Simulation summary

When Ru(0001) with adsorbed SiHCl₂ is calculated with RPBE//rev-vdW-DF2 (remark: the same calculation in rev-vdW-DF2 missed its lab check), the ΔEf (vs. HCl(g), SiH₄(g), H₂(g)) is -2.92 eV. When an O atom (bonded to 1 Ga and 3 Zn; 2.94 Å from the defect) at an O vacancy holding two H (charge 0; as two H on metals; the missing O was bonded to 1 Ga and 2 Zn; nearest metals Zn at 1.8 Å, Zn at 1.9 Å, Ga at 2.4 Å, Zn at 3.3 Å and Ga at 3.3 Å) in a-In–Ga–Zn–O with cation ratio In:Ga:Zn = 1:1:4 is calculated with LAK on r²SCAN geometries (remark: such values missed their lab check; a learned potential made the glass; the sign means little, as η is near 1), the ¹⁷O quadrupolar coupling constant C_Q is -2.26 MHz. When Mo_Si at the (112)[11̄0] STGB in C11b MoSi₂ (1.22 solute atoms per nm²) is calculated with PBEsol + Landauer transport (remark: the same calculation in r2SCAN missed its lab check on pure metals' clean boundaries; may not be converged; sensitive to the cell, as the crystal has few channels), the additional specific resistance due to the solute is -4.9 fΩ m², the Sharvin-corrected specific resistance is 8.84 fΩ m², the average electron reflection coefficient is 56.0 % and the areal Landauer conductance is 0.06340 ×10¹⁵ S/m². When interstitial P (Pᵢ) in wurtzite zinc oxide is calculated with r2SCAN meta-GGA, the nearest-neighbour distance dNN of P (neighbour: O), charge +1 is 1.59 Å and the nearest-neighbour distance dNN of P (neighbour: O), charge 0 is 1.61 Å.